Calculated properties

Ba₂GeO₂S₂ in P2₁/m | r2SCAN | compression modulus 44 GPa
Ba₂BiCuO₆ in I4/mmm | r2SCAN | lightness in the CIE L*a*b* color space 60 | CIELAB a* 3 | b* (CIELAB color) 17 | C* value in CIELAB color space 17
Fe₃NiRh₄ in Pmmm | r2SCAN | magnetization M 1.89 μB per atom
Rh₆Ga₅Si in Immm | r2SCAN | Re εr at 633 nm wavelength 3.8 | imaginary part of the dielectric function at 633 nm 14
LaGdO₂Te in I4mm | r²SCAN shifted to the HSE06 gap | computed absorption onset relative to the band gap 0.23 eV | photon energy hν at the 10 per micron onset of direct absorption 3.00 eV | absorption coefficient at 589 nm from direct transitions 0.00 per μm | ideal solar cell efficiency for a 0.5 μm thick absorber with direct absorption only 9.2 %
LuBiO2 in R-3m | r2SCAN | compression modulus 121 GPa
PrNdZn₂Sb₂O₂ in P4mm | r2SCAN | energy spacing of the two uppermost valence bands 0.00 eV
Sr₂CdAsP in Cmc2₁ | r²SCAN+rVV10 | formation energy from the elements -1.12 eV/atom